[revPBE+D3(BJ)] InAu2Sb3 (Imm2, orthorhombic) (remark: doubtful: it includes the strain energy of another functional's geometry): E_form = 0.1 eV per atom
[MACE-MPA-0 (machine-learned potential)] TiCuSn (P63mc, hexagonal): E_form = -0.2 eV per atom
[r²SCAN] Pt3NiGeSi3 (Pm, monoclinic) (remark: doubtful: it includes the strain energy of another functional's geometry): E_form = -0.6 eV per atom
[GGA-PBEsol] MgCu3S2Se2 (P3m1, trigonal): E_form = -0.4 eV per atom
[GGA-PBEsol] ordered Hf0.75Zr0.25O2 (Pmm2, orthorhombic): E_form = -3.6 eV per atom
[PET-OMAD-S (machine-learned potential)] HfTa2Nb2C5 (P-1, triclinic), ordered variant in P-1: E_form = -0.8 eV per atom
[LAK] Sn3As4 (I-43d, cubic) (remark: doubtful: it includes the strain energy of another functional's geometry): E_form = 0.1 eV per atom
[MACE-MPA-0 (machine-learned potential)] ordered Ta0.5Nb0.5C (Imma, orthorhombic): E_form = -0.6 eV per atom
[SevenNet-l3i5 (machine-learned potential)] AsGaAl2N4 (P-42m, tetragonal): E_form = -0.5 eV per atom
[LDA] BAlPSb (P3m1, trigonal): E_form = -0.1 eV per atom
[r²SCAN] Hf2N2O (P2/c, monoclinic): E_form = -2.5 eV per atom
[rev-vdW-DF2] ordered Cd0.75Zn0.25Te (P3m1, trigonal): E_form = -0.5 eV per atom
[PBE+D3(BJ)] AgScOSe (Pmm2, orthorhombic): E_form = -1.2 eV per atom
[rev-vdW-DF2] WHf3Se2Te6 (P3m1): E_form = -0.6 eV per atom
[GGA-PBE] WCu (Pm-3m, cubic): E_form = 0.6 eV per atom
[PET-OMat-S (machine-learned potential)] Zr2Ta3 (R-3m, rhombohedral): E_form = 0.1 eV per atom